Relaxed structures from a DFT study of one NO molecule in porous organosilicate glass (SiCOH) with two methyl groups to three Si (modelled as Si27C18O45H54)

They can include metastable forms, forms that only their symmetry keeps from distorting, and reference structures, such as a clean host or a free molecule. Many lattices were held, and may come from another functional. Learned potentials proposed many of the starting structures, and made any amorphous part.

A cell of the film with one added NO (18 C, 54 H, 1 N, 46 O and 27 Si atoms, net moment 1 μB), relaxed in r2SCAN+rVV10:
146
Lattice="12.5733 0.129 0.0919 0.1428 13.7754 0.4231 0.101 0.4051 12.913" pbc="T T T"
C 9.496 1.607 0.194
Si 7.752 1.076 0.345
H 6.301 8.594 0.338
H 10.038 5.302 0.438
O 0.299 2.328 0.477
Si 1.983 6.016 0.618
O 0.357 8.827 0.746
O 0.443 5.547 0.872
O 6.86 2.263 1.032
H 9.954 1.749 1.176
H 10.629 3.804 1.162
Si 5.279 2.493 1.328
Si 11.419 8.588 1.327
C 10.359 4.839 1.377
O 2.718 10.724 1.373
O 6.08 11.527 1.35
O 2.095 0.871 1.703
O 7.807 13.528 1.696
Si 0.644 1.559 1.847
Si 10.05 11.222 1.927
O 4.71 1.1 1.963
Si 11.802 5.745 2.046
H 3.751 7.011 2.017
H 5.401 4.826 2.108
H 9.511 4.842 2.069
O 12.087 0.574 2.22
C 2.709 6.71 2.161
O 10.774 9.8 2.151
O 11.432 7.311 2.302
O 8.482 11.059 2.257
Si 7.249 12.136 2.308
C 5.03 3.878 2.511
H 2.136 7.597 2.453
Si 3.385 0.423 2.573
H 3.962 3.997 2.722
Si 2.973 11.155 2.912
O 3.71 12.603 2.938
H 2.668 5.996 2.99
O 10.713 12.257 2.951
O 0.686 2.61 3.073
H 7.953 2.794 3.21
H 4.959 9.752 3.269
H 5.542 3.68 3.456
O 12.309 5.17 3.487
O 1.522 11.294 3.647
Si 11.371 13.495 3.711
H 3.49 8.946 3.846
C 4.006 9.908 3.784
O 10.042 0.62 3.91
O 3.182 0.895 4.107
Si 12.363 3.688 4.121
C 6.754 12.384 4.059
O 10.853 3.118 4.2
H 6.033 13.198 4.158
C 8.062 2.607 4.282
H 6.332 11.483 4.509
H 7.315 1.858 4.566
H 7.657 12.656 4.619
Si 9.751 2.02 4.682
H 7.837 3.535 4.819
H 4.219 10.24 4.806
O 12.32 12.982 4.915
Si 0.978 11.819 5.093
O 0.458 3.624 5.493
Si 2.728 0.331 5.57
H 12.2 9.992 5.747
O 2.178 12.642 5.827
C 0.434 10.417 6.144
O 1.63 1.348 6.183
O 9.924 1.773 6.274
H 1.259 9.722 6.328
H 5.126 13.355 6.54
Si 0.897 2.673 6.749
H 4.659 1.151 6.859
H 10.25 4.766 7.106
C 4.363 13.95 7.053
H 12.641 10.898 7.206
H 2.952 3.868 7.329
H 9.175 12.907 7.29
O 12.129 2.346 7.641
Si 10.499 2.389 7.669
C 2.023 3.618 7.852
H 8.804 4.143 7.922
C 9.898 4.113 7.912
H 10.756 12.501 7.958
H 4.134 13.452 7.997
H 1.564 4.556 8.179
C 9.69 12.58 8.198
H 9.325 11.583 8.466
H 2.282 3.042 8.748
O 9.978 1.426 8.862
H 10.251 4.528 8.861
H 0.6 13.569 8.967
H 10.434 8.28 9.109
H 1.789 12.273 9.226
H 2.278 13.975 9.321
H 4.902 1.454 9.585
C 1.475 13.269 9.555
Si 9.406 13.768 9.575
O 7.811 13.983 9.821
H 12.488 3.819 9.882
H 4.734 4.022 9.865
H 3.535 5.326 9.928
C 10.171 8.025 10.14
H 4.623 13.508 10.111
C 4.947 0.565 10.221
H 9.087 8.125 10.25
H 10.438 6.976 10.307
C 4.28 4.778 10.513
H 5.062 5.484 10.809
C 12.208 3.807 10.939
H 11.174 3.457 11.007
O 10.045 13.232 10.974
H 4.351 0.758 11.12
O 10.615 10.665 11.113
Si 6.817 13.921 11.113
O 12.671 8.974 11.179
H 12.257 4.83 11.329
Si 11.043 9.109 11.33
O 0.581 1.034 11.388
Si 1.101 13.305 11.354
O 2.313 3.011 11.555
N 7.978 4.918 11.581
H 6.768 9.334 11.55
O 6.895 12.414 11.738
O 7.213 1.2 11.797
Si 0.76 2.588 11.804
Si 10.856 12.12 11.793
O 12.434 12.442 11.791
O 2.25 10.159 11.925
Si 3.514 4.014 11.999
Si 1.235 8.955 12.246
O 2.366 12.78 12.239
O 4.556 11.34 12.292
O 7.332 5.373 12.437
O 2.061 7.566 12.359
H 10.183 1.261 12.569
H 9.663 2.955 12.558
C 6.879 9.712 12.571
Si 3.002 11.369 12.704
Si 6.121 11.381 12.724
O 4.62 3.171 12.832
H 7.947 9.742 12.814
O 10.668 8.69 12.877
O 2.927 5.16 12.992
O 10.331 12.12 13.315

A cell of the film with one added NO (18 C, 54 H, 1 N, 46 O and 27 Si atoms, net moment 1 μB), relaxed in r2SCAN+rVV10:
146
Lattice="12.5733 0.129 0.0919 0.1428 13.7754 0.4231 0.101 0.4051 12.913" pbc="T T T"
Si 7.801 1.099 0.33
C 9.561 1.607 0.316
O 2.632 4.582 0.278
O 0.194 2.262 0.504
H 9.793 5.563 0.633
Si 1.865 5.916 0.761
O 0.464 8.831 0.768
O 6.879 2.302 0.939
O 0.278 5.579 0.957
H 9.937 1.78 1.328
Si 5.318 2.52 1.325
H 10.327 4.024 1.329
Si 11.505 8.718 1.35
O 2.848 10.64 1.307
O 6.154 11.462 1.34
C 10.141 5.077 1.551
O 2.226 1.121 1.669
O 7.749 13.563 1.681
Si 10.091 11.351 1.761
Si 0.746 1.713 1.912
H 5.475 4.881 2.003
O 4.811 1.147 2.058
O 10.937 10.017 2.1
Si 11.668 5.893 2.156
H 3.633 6.824 2.22
H 9.337 5.134 2.292
C 2.573 6.574 2.329
O 8.584 11.154 2.291
Si 7.279 12.147 2.303
O 11.424 7.489 2.387
Si 3.428 0.483 2.548
C 5.123 3.952 2.462
O 10.801 12.599 2.473
O 12.373 0.688 2.598
H 2.036 7.485 2.614
H 4.066 4.082 2.714
Si 3.015 11.177 2.821
O 3.66 12.668 2.769
O 0.813 2.924 2.984
H 8.061 2.809 3.077
H 2.472 5.855 3.149
H 5.042 9.879 3.316
H 5.679 3.795 3.39
O 1.529 11.259 3.486
O 12.16 5.312 3.6
Si 11.411 13.486 3.659
C 4.07 10.026 3.794
O 10.073 0.567 3.907
H 3.581 9.05 3.88
O 3.17 0.82 4.109
O 10.952 3.048 4.105
Si 12.384 3.796 4.109
C 6.763 12.353 4.054
C 8.142 2.628 4.153
H 5.879 12.983 4.162
H 7.367 1.903 4.426
H 6.576 11.392 4.54
Si 9.805 2.01 4.607
H 7.597 12.834 4.58
H 7.927 3.567 4.676
H 4.238 10.408 4.807
O 12.1 12.579 4.803
Si 0.916 11.634 4.95
O 9.842 10.608 5.06
Si 2.584 0.247 5.518
O 0.458 3.684 5.493
H 12.522 9.569 5.508
O 1.995 12.593 5.707
N 9.088 10.113 5.796
C 0.593 10.137 5.96
O 1.472 1.298 6.051
O 9.934 1.835 6.211
H 1.526 9.621 6.207
H 4.943 13.255 6.614
Si 0.878 2.659 6.698
H 4.396 0.987 7.018
H 12.667 10.527 6.992
H 10.236 4.821 7.091
H 9.027 12.981 7.136
C 4.132 13.803 7.106
H 3.036 3.679 7.253
Si 10.482 2.438 7.621
O 12.111 2.406 7.623
H 10.691 12.635 7.613
C 2.106 3.476 7.794
H 8.778 4.186 7.877
C 9.872 4.155 7.882
C 9.654 12.65 7.969
H 3.835 13.232 7.989
H 1.725 4.432 8.167
H 9.367 11.626 8.234
H 2.346 2.853 8.663
O 9.955 1.448 8.786
H 10.215 4.555 8.84
H 1.603 12.268 9.148
H 0.427 13.599 9.057
H 10.529 7.991 9.204
H 2.135 13.952 9.314
Si 9.444 13.749 9.43
C 1.335 13.246 9.56
H 5.027 1.56 9.676
O 7.865 13.917 9.773
H 12.525 3.675 9.881
H 4.492 4.18 9.928
H 4.717 13.619 10.055
C 5.049 0.62 10.237
H 3.327 5.489 10.196
C 10.272 7.827 10.254
H 9.187 7.92 10.358
H 10.556 6.804 10.517
C 4.091 4.87 10.676
O 10.209 13.14 10.729
H 11.149 3.148 10.854
C 12.145 3.596 10.903
O 10.706 10.555 10.94
H 4.903 5.529 10.997
H 4.447 0.754 11.142
O 0.186 8.743 11.127
Si 6.915 13.925 11.096
H 12.059 4.604 11.325
Si 11.131 9.03 11.334
Si 1.092 13.182 11.382
O 0.591 0.88 11.516
H 6.963 9.364 11.486
O 2.248 2.921 11.611
Si 10.874 12.011 11.644
O 7.395 1.208 11.732
O 6.973 12.434 11.749
Si 0.704 2.459 11.849
O 2.396 9.994 11.899
O 12.449 12.298 11.866
Si 3.393 3.96 12.113
O 2.423 12.63 12.139
O 4.669 11.272 12.23
Si 1.325 8.857 12.283
O 2.081 7.437 12.476
C 7.051 9.723 12.516
Si 3.112 11.254 12.633
H 9.793 2.934 12.657
Si 6.224 11.354 12.698
H 10.285 1.235 12.773
H 8.115 9.8 12.762
O 4.566 3.136 12.871
O 10.742 8.792 12.915
O 10.14 12.008 13.08
H 6.606 8.972 13.177

A cell of the film with one added NO (18 C, 54 H, 1 N, 46 O and 27 Si atoms, net moment 1 μB), relaxed in r2SCAN+rVV10:
146
Lattice="12.5733 0.129 0.0919 0.1428 13.7754 0.4231 0.101 0.4051 12.913" pbc="T T T"
Si 7.796 1.066 0.34
C 9.553 1.58 0.305
O 2.702 4.63 0.252
O 0.208 2.309 0.506
H 9.906 5.481 0.562
Si 1.932 5.96 0.737
O 0.459 8.827 0.751
O 6.879 2.276 0.94
O 0.356 5.605 0.969
H 9.936 1.763 1.314
Si 5.319 2.503 1.325
H 10.461 3.97 1.3
Si 11.5 8.711 1.331
O 2.834 10.615 1.327
O 6.16 11.441 1.358
C 10.235 5.02 1.5
O 2.223 1.127 1.665
O 7.751 13.543 1.713
Si 10.084 11.343 1.777
Si 0.746 1.727 1.908
H 5.48 4.864 2
O 4.806 1.132 2.059
Si 11.719 5.887 2.14
H 3.724 6.908 2.14
O 10.935 10.007 2.088
H 9.405 5.065 2.211
C 2.67 6.648 2.278
O 8.585 11.14 2.341
Si 7.274 12.129 2.332
O 11.421 7.475 2.359
Si 3.417 0.479 2.545
C 5.127 3.936 2.46
O 10.804 12.591 2.478
O 12.358 0.7 2.56
H 2.13 7.56 2.556
H 4.071 4.067 2.715
Si 2.995 11.171 2.835
O 3.635 12.664 2.76
O 0.82 2.918 3.002
H 8.076 2.848 3.062
H 2.595 5.944 3.113
H 5.026 9.886 3.347
H 5.685 3.778 3.387
O 1.508 11.257 3.5
O 12.192 5.321 3.598
Si 11.405 13.505 3.648
C 4.055 10.038 3.825
O 10.066 0.595 3.881
H 3.569 9.062 3.93
O 3.159 0.811 4.108
C 8.147 2.662 4.137
O 10.957 3.07 4.114
Si 12.395 3.806 4.119
C 6.726 12.33 4.073
H 5.802 12.905 4.158
H 7.366 1.94 4.4
Si 9.803 2.03 4.598
H 6.585 11.365 4.568
H 7.52 12.865 4.607
H 7.935 3.6 4.662
H 4.225 10.439 4.83
O 12.105 12.629 4.809
N 9.62 10.852 5.007
Si 0.899 11.65 4.96
Si 2.576 0.247 5.521
O 0.461 3.691 5.506
H 12.429 9.621 5.52
O 9.254 9.903 5.576
O 1.997 12.585 5.719
O 1.456 1.294 6.047
C 0.531 10.162 5.969
O 9.921 1.836 6.201
H 1.444 9.607 6.204
H 4.939 13.276 6.631
Si 0.867 2.652 6.705
H 4.373 1.006 7.03
H 12.626 10.566 7.008
H 10.242 4.823 7.078
H 9.09 12.958 7.145
C 4.12 13.818 7.117
H 3.027 3.659 7.272
Si 10.465 2.439 7.612
O 12.095 2.397 7.622
H 10.745 12.645 7.664
C 2.096 3.454 7.811
H 8.774 4.201 7.855
C 9.867 4.161 7.867
C 9.7 12.641 7.996
H 3.82 13.247 7.998
H 1.718 4.409 8.19
H 9.425 11.613 8.254
H 2.333 2.825 8.676
O 9.923 1.459 8.78
H 10.208 4.559 8.827
H 0.419 13.568 9.092
H 10.513 8.074 9.165
H 1.573 12.22 9.221
H 2.133 13.899 9.34
Si 9.448 13.748 9.445
C 1.32 13.214 9.605
H 5.01 1.485 9.701
O 7.864 13.875 9.785
H 12.514 3.697 9.877
H 4.559 4.142 9.925
H 4.722 13.539 10.061
H 3.397 5.462 10.15
C 10.263 7.884 10.213
C 5.044 0.54 10.253
H 9.179 7.974 10.326
H 10.548 6.854 10.448
C 4.152 4.85 10.653
O 10.219 13.179 10.759
H 11.146 3.204 10.879
C 12.149 3.64 10.906
O 10.725 10.595 10.946
H 4.964 5.513 10.97
O 0.186 8.757 11.106
Si 6.915 13.863 11.109
H 4.438 0.656 11.158
H 12.082 4.656 11.311
Si 11.132 9.06 11.316
Si 1.077 13.208 11.428
O 0.593 0.926 11.515
H 6.881 9.299 11.526
O 2.254 2.965 11.603
Si 10.863 12.04 11.678
O 7.376 1.15 11.753
Si 0.712 2.504 11.849
O 6.992 12.368 11.758
O 2.372 10.041 11.888
O 12.428 12.345 11.946
Si 3.428 3.974 12.098
O 2.403 12.667 12.204
Si 1.323 8.878 12.262
O 4.647 11.31 12.252
O 2.11 7.473 12.441
H 9.772 2.906 12.641
C 6.944 9.649 12.561
Si 3.092 11.278 12.658
Si 6.205 11.325 12.719
H 10.28 1.212 12.761
O 4.572 3.12 12.868
O 10.737 8.798 12.892
H 7.997 9.656 12.859
O 10.096 12.006 13.097
H 6.417 8.928 13.194

A cell of the film with one added NO (18 C, 54 H, 1 N, 46 O and 27 Si atoms, net moment 1 μB), relaxed in r2SCAN+rVV10:
146
Lattice="12.5733 0.129 0.0919 0.1428 13.7754 0.4231 0.101 0.4051 12.913" pbc="T T T"
Si 7.792 1.091 0.327
C 9.549 1.609 0.324
O 2.626 4.586 0.295
O 0.174 2.255 0.518
H 9.797 5.613 0.657
Si 1.872 5.929 0.77
O 0.485 8.853 0.764
O 6.871 2.299 0.924
O 0.285 5.601 0.98
H 9.918 1.784 1.339
Si 5.316 2.526 1.327
O 2.864 10.626 1.295
O 6.18 11.422 1.332
H 10.309 4.072 1.369
Si 11.53 8.75 1.361
C 10.139 5.131 1.579
O 2.236 1.157 1.672
Si 10.11 11.384 1.742
O 7.726 13.56 1.684
Si 0.751 1.731 1.927
H 5.496 4.893 1.98
O 4.814 1.162 2.081
O 10.968 10.062 2.098
Si 11.678 5.93 2.18
H 3.656 6.858 2.193
H 9.339 5.209 2.321
C 2.599 6.603 2.323
O 8.615 11.178 2.308
Si 7.281 12.135 2.302
O 11.461 7.531 2.409
O 10.811 12.658 2.418
Si 3.426 0.491 2.545
C 5.142 3.971 2.452
O 12.411 0.695 2.644
H 2.063 7.516 2.606
H 4.09 4.111 2.717
O 3.651 12.68 2.727
Si 3.008 11.188 2.802
O 0.813 2.954 2.984
N 7.54 8.663 3.011
H 8.07 2.833 3.062
H 2.515 5.892 3.151
H 5.029 9.901 3.343
H 5.71 3.818 3.373
O 1.512 11.28 3.445
O 8.489 8.15 3.451
O 12.163 5.339 3.622
Si 11.411 13.498 3.646
C 4.051 10.055 3.807
O 10.08 0.585 3.896
H 3.562 9.08 3.902
C 6.745 12.312 4.049
O 3.155 0.791 4.111
C 8.14 2.63 4.135
O 10.951 3.07 4.1
Si 12.383 3.817 4.116
H 5.816 12.874 4.157
H 7.374 1.886 4.381
H 6.624 11.335 4.525
Si 9.806 2.026 4.597
H 7.539 12.848 4.582
H 7.902 3.552 4.675
H 4.208 10.453 4.816
O 12.05 12.53 4.769
Si 0.884 11.614 4.912
H 12.485 9.547 5.442
Si 2.55 0.222 5.513
O 0.455 3.688 5.501
O 1.938 12.581 5.693
C 0.579 10.095 5.894
O 1.451 1.29 6.042
H 1.512 9.562 6.098
O 9.929 1.852 6.202
H 4.899 13.209 6.612
Si 0.87 2.652 6.698
H 12.684 10.464 6.946
H 4.354 0.928 7.039
H 10.245 4.832 7.09
H 9.054 13.001 7.104
C 4.087 13.751 7.109
H 3.04 3.646 7.261
Si 10.473 2.447 7.616
O 12.103 2.405 7.625
H 10.715 12.675 7.591
C 2.106 3.453 7.798
H 8.78 4.206 7.869
C 9.873 4.167 7.878
C 9.677 12.669 7.939
H 3.781 13.168 7.98
H 1.734 4.414 8.169
H 9.405 11.636 8.183
H 2.334 2.828 8.668
O 9.937 1.459 8.778
H 10.216 4.564 8.838
H 1.581 12.275 9.148
H 0.419 13.619 9.069
H 10.511 7.953 9.242
H 2.133 13.952 9.322
Si 9.448 13.748 9.411
C 1.325 13.254 9.566
H 5.028 1.539 9.697
O 7.869 13.894 9.765
H 12.512 3.661 9.891
H 4.497 4.188 9.951
H 4.734 13.596 10.034
C 5.056 0.587 10.237
H 3.305 5.477 10.197
C 10.265 7.808 10.298
H 9.18 7.898 10.412
H 10.555 6.79 10.576
C 4.075 4.876 10.69
O 10.226 13.138 10.703
H 11.134 3.131 10.86
C 12.128 3.583 10.912
O 10.706 10.549 10.934
H 4.871 5.554 11.014
H 4.447 0.695 11.141
O 0.186 8.741 11.132
Si 6.925 13.9 11.092
H 12.036 4.593 11.329
Si 11.132 9.03 11.349
H 6.956 9.364 11.434
Si 1.087 13.182 11.388
O 0.586 0.875 11.532
O 2.231 2.928 11.626
Si 10.873 12.009 11.629
O 7.4 1.188 11.727
O 6.996 12.409 11.746
Si 0.69 2.455 11.863
O 2.407 9.994 11.88
O 12.447 12.292 11.868
Si 3.38 3.962 12.127
O 2.42 12.628 12.14
O 4.674 11.287 12.216
Si 1.333 8.862 12.278
O 2.086 7.441 12.476
C 7.014 9.681 12.48
Si 3.119 11.253 12.622
H 9.775 2.941 12.67
Si 6.231 11.33 12.685
H 10.285 1.247 12.781
H 8.07 9.709 12.772
O 4.552 3.132 12.88
O 10.752 8.816 12.937
H 6.516 8.925 13.095
O 10.126 12.011 13.059

A cell of the film with one added NO (18 C, 54 H, 1 N, 46 O and 27 Si atoms, net moment 1 μB), relaxed in r2SCAN+rVV10:
146
Lattice="12.5733 0.129 0.0919 0.1428 13.7754 0.4231 0.101 0.4051 12.913" pbc="T T T"
Si 7.79 1.089 0.327
C 9.548 1.605 0.323
O 2.625 4.588 0.291
O 0.178 2.262 0.522
H 9.792 5.601 0.664
Si 1.875 5.933 0.769
O 0.476 8.842 0.772
O 6.868 2.296 0.924
O 0.287 5.611 0.979
H 9.917 1.782 1.338
Si 5.314 2.526 1.329
H 10.346 4.056 1.336
O 2.859 10.631 1.304
O 6.175 11.422 1.338
Si 11.518 8.744 1.363
C 10.151 5.105 1.572
O 2.234 1.149 1.673
Si 10.105 11.381 1.747
O 7.723 13.558 1.684
Si 0.751 1.73 1.929
H 5.486 4.897 1.957
O 4.811 1.166 2.09
O 10.961 10.057 2.099
Si 11.677 5.924 2.178
H 3.662 6.852 2.197
H 9.353 5.147 2.32
C 2.604 6.601 2.324
O 8.608 11.174 2.309
Si 7.278 12.136 2.307
C 5.144 3.978 2.444
O 11.437 7.522 2.41
O 10.807 12.654 2.426
Si 3.424 0.491 2.552
O 12.404 0.698 2.641
H 2.071 7.516 2.607
O 8.097 7.963 2.555
H 4.093 4.115 2.718
O 3.654 12.679 2.742
Si 3.012 11.186 2.812
O 0.821 2.951 2.989
H 8.081 2.841 3.059
H 2.515 5.89 3.151
H 5.037 9.894 3.328
H 5.723 3.841 3.361
N 7.955 8.669 3.472
O 1.52 11.274 3.463
O 12.169 5.337 3.62
Si 11.409 13.499 3.649
C 4.065 10.048 3.803
O 10.078 0.587 3.898
H 3.575 9.073 3.9
O 3.148 0.796 4.116
C 8.15 2.651 4.134
O 10.96 3.068 4.102
Si 12.39 3.817 4.118
C 6.745 12.316 4.054
H 5.811 12.869 4.162
H 7.372 1.925 4.393
H 6.637 11.34 4.536
Si 9.81 2.03 4.599
H 7.536 12.863 4.582
H 7.933 3.587 4.661
H 4.234 10.441 4.811
O 12.053 12.536 4.773
Si 0.885 11.617 4.925
Si 2.549 0.228 5.521
O 0.46 3.693 5.504
H 12.471 9.559 5.461
O 1.937 12.586 5.705
C 0.57 10.103 5.91
O 1.451 1.296 6.053
H 1.499 9.563 6.116
O 9.93 1.856 6.204
H 4.901 13.217 6.614
Si 0.87 2.659 6.705
H 4.355 0.933 7.045
H 12.677 10.478 6.962
H 10.24 4.836 7.096
H 9.066 12.999 7.107
C 4.089 13.758 7.113
H 3.038 3.657 7.269
O 12.101 2.415 7.63
Si 10.471 2.451 7.619
H 10.727 12.68 7.599
C 2.104 3.462 7.805
H 8.771 4.205 7.866
C 9.865 4.169 7.881
C 9.687 12.67 7.944
H 3.785 13.171 7.982
H 1.731 4.422 8.177
H 9.419 11.636 8.187
H 2.334 2.837 8.675
O 9.936 1.461 8.781
H 10.202 4.564 8.844
H 0.415 13.619 9.076
H 10.514 7.961 9.237
H 1.579 12.277 9.156
H 2.128 13.956 9.329
Si 9.452 13.749 9.415
C 1.321 13.256 9.574
H 5.03 1.532 9.689
O 7.871 13.888 9.768
H 12.509 3.672 9.897
H 4.505 4.185 9.954
H 4.734 13.588 10.035
C 5.057 0.582 10.234
H 3.313 5.475 10.197
C 10.265 7.812 10.292
H 9.181 7.901 10.403
H 10.555 6.794 10.569
C 4.081 4.873 10.692
O 10.229 13.143 10.709
H 11.131 3.142 10.865
C 12.126 3.593 10.918
O 10.705 10.552 10.937
H 4.877 5.55 11.018
H 4.448 0.696 11.137
O 0.184 8.742 11.136
Si 6.925 13.896 11.093
H 12.036 4.602 11.338
Si 11.129 9.032 11.349
H 6.926 9.35 11.449
Si 1.082 13.186 11.396
O 0.577 0.881 11.535
O 2.229 2.929 11.623
Si 10.872 12.011 11.635
O 7.398 1.186 11.727
O 6.994 12.406 11.751
Si 0.687 2.461 11.866
O 2.396 10.004 11.89
O 12.445 12.294 11.878
Si 3.379 3.961 12.126
O 4.667 11.292 12.222
O 2.416 12.637 12.151
Si 1.329 8.864 12.284
O 2.091 7.447 12.478
C 6.999 9.677 12.491
Si 3.112 11.26 12.63
H 9.773 2.934 12.666
Si 6.224 11.332 12.69
H 10.282 1.24 12.783
H 8.058 9.702 12.769
O 4.547 3.127 12.883
O 10.745 8.814 12.935
H 6.504 8.929 13.118
O 10.122 12.013 13.064

A cell of the film with one added NO (18 C, 54 H, 1 N, 46 O and 27 Si atoms, net moment 1 μB), relaxed in r2SCAN+rVV10:
146
Lattice="12.5733 0.129 0.0919 0.1428 13.7754 0.4231 0.101 0.4051 12.913" pbc="T T T"
Si 7.815 1.114 0.335
C 9.57 1.637 0.311
O 2.652 4.605 0.261
O 0.198 2.269 0.508
H 9.821 5.595 0.626
Si 1.889 5.944 0.737
O 0.492 8.849 0.75
O 6.888 2.318 0.934
O 0.304 5.608 0.948
H 9.95 1.813 1.321
Si 5.325 2.519 1.322
H 10.354 4.056 1.326
Si 11.534 8.75 1.337
O 2.864 10.622 1.315
O 6.189 11.479 1.351
C 10.168 5.11 1.545
O 2.251 1.15 1.657
Si 10.116 11.386 1.743
O 7.771 13.588 1.701
Si 0.77 1.735 1.915
O 4.83 1.137 2.046
H 5.478 4.873 2.048
Si 11.696 5.926 2.148
O 10.977 10.06 2.077
H 3.672 6.854 2.179
H 9.364 5.17 2.286
C 2.612 6.609 2.295
O 8.624 11.189 2.316
Si 7.308 12.167 2.319
O 11.452 7.524 2.377
O 10.834 12.651 2.423
Si 3.439 0.488 2.536
C 5.119 3.934 2.481
O 12.422 0.704 2.626
H 2.082 7.524 2.581
H 4.059 4.056 2.727
Si 3.015 11.178 2.824
O 3.65 12.673 2.753
O 0.842 2.954 2.978
H 8.086 2.86 3.068
H 2.512 5.892 3.115
H 5.049 9.903 3.346
H 5.669 3.748 3.408
O 1.524 11.257 3.481
O 12.189 5.344 3.592
Si 11.427 13.509 3.639
C 4.074 10.05 3.819
O 10.091 0.6 3.877
H 3.594 9.071 3.921
O 3.18 0.824 4.097
C 8.169 2.668 4.142
O 10.98 3.078 4.087
Si 12.411 3.828 4.101
C 6.774 12.359 4.066
H 5.86 12.944 4.167
H 7.392 1.943 4.41
Si 9.831 2.04 4.587
H 6.63 11.39 4.551
H 7.58 12.881 4.596
H 7.96 3.602 4.675
H 4.237 10.451 4.825
O 12.073 12.562 4.778
Si 0.902 11.641 4.938
N 4.083 5.188 5.319
O 4.47 6.287 5.293
Si 2.577 0.261 5.503
O 0.475 3.716 5.49
H 12.477 9.599 5.542
O 1.97 12.618 5.688
O 1.474 1.324 6.032
C 0.584 10.155 5.966
O 9.965 1.855 6.189
H 1.512 9.617 6.18
H 4.932 13.262 6.607
Si 0.892 2.684 6.69
H 4.379 0.987 7.019
H 12.7 10.561 7.014
H 10.245 4.847 7.078
H 9.058 13.013 7.117
C 4.118 13.805 7.099
H 3.069 3.647 7.276
O 12.125 2.435 7.619
Si 10.496 2.461 7.603
H 10.718 12.668 7.599
C 2.122 3.48 7.799
H 8.782 4.201 7.845
C 9.877 4.175 7.861
C 9.681 12.676 7.951
H 3.815 13.229 7.976
H 1.761 4.451 8.154
H 9.397 11.648 8.201
H 2.325 2.86 8.679
O 9.961 1.474 8.766
H 10.208 4.572 8.825
H 0.461 13.589 9.068
H 10.548 8 9.2
H 1.62 12.245 9.182
H 2.173 13.924 9.334
Si 9.469 13.767 9.417
C 1.361 13.232 9.581
H 5.051 1.564 9.698
O 7.892 13.917 9.779
H 12.531 3.686 9.884
H 4.505 4.162 9.918
H 4.758 13.622 10.021
C 5.074 0.609 10.233
H 3.34 5.474 10.169
C 10.289 7.846 10.252
H 9.204 7.939 10.354
H 10.573 6.824 10.523
C 4.104 4.861 10.658
O 10.254 13.17 10.71
H 11.154 3.16 10.857
C 12.151 3.607 10.907
O 10.719 10.579 10.925
H 4.916 5.525 10.971
H 4.457 0.713 11.133
O 0.204 8.774 11.107
Si 6.939 13.919 11.1
H 12.066 4.616 11.328
Si 11.148 9.056 11.322
Si 1.105 13.188 11.402
O 0.597 0.891 11.516
H 6.978 9.355 11.518
O 2.253 2.932 11.614
Si 10.887 12.031 11.635
O 7.408 1.203 11.741
O 7.002 12.426 11.751
Si 0.71 2.469 11.852
O 2.421 10.016 11.884
O 12.46 12.305 11.889
Si 3.404 3.968 12.106
O 4.687 11.299 12.248
O 2.432 12.646 12.174
Si 1.346 8.879 12.261
O 2.097 7.454 12.443
C 7.046 9.717 12.55
Si 3.13 11.266 12.645
H 9.789 2.966 12.652
Si 6.244 11.362 12.712
H 10.298 1.272 12.764
H 8.105 9.776 12.822
O 4.574 3.145 12.871
O 10.765 8.823 12.906
O 10.128 12.026 13.06
H 6.572 8.976 13.201
